Computed values

- MgSnZn6O8 (space group Cm, #8): DFT-r2SCAN (remark: doubtful: the cell and its end members may not have kept one structure) MgZn3O4–SnZn3O4 mixing energy (Cm endmembers as reference) 38.01 meV per atom